First-principles data

crystal, space group, system, theory, remark, result
CdHg3Te4, R3m, at 2 GPa, HISS, -, calculated band gap 0.67 eV
Mg3Zn3Te5Se, Cm, -, SCAN, doubtful: it includes the strain energy of another functional's geometry, energy of formation -0.65 eV/atom
KCd₂InSe₄, "I-42m, #121", -, MACE-MPA-0 (machine-learned potential), without LO-TO splitting, top optical phonon 195 cm-1
GeSbTe3, P21/m, at 2 GPa, LDA, -, volume 27.9 Å³/atom
PdAg, "P-6m2, #187", -, BEEF-vdW, -, volume 17.0 Å³/atom
In₄Al₃P₆As, "Cm, #8", -, HSE06, -, calculated smallest direct gap 2.216 eV
dimanganese nitride, "P6₃/mmc, #194", "ε_biax = +3.6% in the (0001) plane, all other strains zero", HSE12s, -, lowest optical phonon at the zone centre (negative if imaginary) 115.3 cm⁻¹
Pd6Cu2AgZn3, P-1, -, LDA, doubtful: it includes the strain energy of another functional's geometry, energy of formation -0.24 eV/atom